Computed values

| Crystal | Symmetry | System | Method | Remark | Result |
|---|---|---|---|---|---|
| Sr3V2O8 | R-3m | Zn substituting for V, 1 in 4 | r²SCAN | doubtful: the cell's symmetry or starting geometry may have kept it from a lower structure | doped-site bond distance d_avg, averaged over the 4 nearest neighbours 1.835 Å |
| Hf6CoZn2 | P-62m | Nb substituting for Hf (13-fold site), 16.7% Nb | r²SCAN | - | density of states within about 0.4 eV of the Fermi energy 1.042 states/eV per atom |
| PtAuGa2 | P-3m1, trigonal | - | PBEsol | - | elastic modulus C33 307.5 GPa; elastic modulus C44 47.84 GPa; ν_H 0.415 |
| In3SeF7 | - | two-dimensional (2D) nanosheet | N12 | doubtful | VBM depth below vacuum 7.36 eV |
| CaBi2O4 | C2/m, monoclinic | (010) face, slab thickness = 8.8 Å | r²SCAN | - | VBM depth below vacuum 5.04 eV |
| Cr2HfVN4 | R3m | (11-20) surface, 4.5 Å film | PBEsol | - | magnetization M 0.59 μB/atom |
| ordered Zr3.5Ti0.5CoAg3 | I4mm, tetragonal | - | PBEsol | - | average volume per atom 17.8 Å3/atom |
| Rh3Sn | I4/mmm, tetragonal | - | PBEsol+DMFT | - | computed energy gap 0.00 eV |
| Zr2NbRh | P4/mmm, tetragonal | (110) face, slab thickness = 7.0 Å | HSE06 | - | work function 4.20 eV |
| HfTaGe | Pnma, orthorhombic | - | r²SCAN | - | average volume per atom 18.1 Å3/atom |
| Co2PtPd | P4/nmm, tetragonal | (100) face, slab thickness = 8.0 Å | r²SCAN | - | density of states within about 0.2 eV of the Fermi energy 0.913 states/eV per atom; electron spin polarization in an energy window around E_F -63.71 %; highest spin moment of any atom 2.206 μB |
| CaCu9Cd2 | P4/mbm, tetragonal | (100) face, slab thickness = 4.1 Å | HISS | - | work function 4.27 eV |
| LaNiGeN | P4/nmm, tetragonal | (100) face, slab thickness = 7.6 Å | HSE06 | - | work function 2.64 eV |
| MgZnS2 | Pnma | (001) surface, 13.7 Å film | PET-OMat-S (machine-learned potential) | - | γ_surf 0.43 J/m^2 |
| ZrSSe | P2/m, monoclinic | two-dimensional (2D) nanosheet, 3-layer | HSE06+D3 | - | average nearest-neighbor distance 2.598 Å; out-of-plane distance between the outermost atoms 15.67 Å; mean interlayer spacing ⟨d⟩ 6.226 Å |
| ordered In0.75Al0.25Sb | Cm, monoclinic | Bi-for-Sb substitution (Bi_Sb) (site 6 of 8), 1 out of 16 | r2SCAN+rVV10 | - | substitution energy 0.41 eV |